First-principles data

YBiHf2O8 [P2] by GGA-PBEsol -> incompressibility 85 GPa
orthorhombic CsY3ThNi3C9 [Pmn2_1] by r²SCAN -> incompressibility 92 GPa